First-principles data

The 193Ir Mössbauer spectrum of CaRuIrC2 (I-4m2) was studied in r2SCAN, where its Ir Mössbauer ΔEQ equals 4.65 mm/s, its Vzz(Ir) equals 30.2 ×10²¹ V/m² and its Ir-site field-gradient asymmetry parameter equals 0.00. The 193Ir Mössbauer effect in La-Ru-Ir-Pd compound La8RuIr2Pd (P2/m) was studied in r2SCAN, where its Ir Mössbauer ΔEQ equals -2.65 mm/s, its Vzz(Ir) equals -15.0 ×10²¹ V/m² and its Ir-site field-gradient asymmetry parameter equals 0.95.